Calculated properties

AMSET (on r²SCAN's bands) predicts that Na2GeS3 (P2_1/c) has a μn (photodiode) of 7.2 cm²/Vs and a μh (photodiode) of 7.4 cm²/Vs.